Computed values

1. NbPtSi (Pnma, #62): HSE06 hybrid DFT density of states within about 0.4 eV of the Fermi energy 0.411 states/eV per atom
2. AuO (C2/m, #12): sX-LDA onset energy of strong light absorption (abs. coeff. 10/μm) 1.434 eV, R(589 nm) 22.26 %, real part of the complex refractive index at 589 nm 2.514, imaginary part of the refractive index at 589 nm 0.766, real part of the complex refractive index at 193 nm 2.443, imaginary part of the refractive index at 193 nm 1.369